When C replacing O near the interface of an amorphous HfO2 layer on amorphous InGaZnO4 (a-InGaZnO4 side of interface 1, d = 0.9 Å) is calculated with TASK (remark: one site in one model; a metastable level in HSE06; the glass itself may hold the carrier; the same calculation in HSE06 missed its lab check), the -1/-2 trap level above the valence band edge of amorphous InGaZnO4 is 2.33 eV. When N_O with added H near the a-Al2O3/a-InGaZnO4 interface (a-InGaZnO4 side of interface 1, d = 0.2 Å) is calculated with HSE06 (remark: one site in one model; a metastable level; the passivant doesn't stay bonded at the defect; this method missed its lab check), the +1/0 trap level above the valence band edge of amorphous InGaZnO4 is 1.14 eV. We ran HSE06 on N_O+H near the a-SiO2/a-InGaZnO4 interface (model 2) (a-InGaZnO4 side of interface 2, d = 3.5 Å) (remark: one site in one model; a metastable level; the glass itself may hold the carrier; the passivant doesn't stay bonded at the defect; includes a wider rearrangement of the stack; its depth differs with its charge; this method missed its lab check) and found that its +3/+2 trap level above the valence band edge of amorphous InGaZnO4 is 1.88 eV.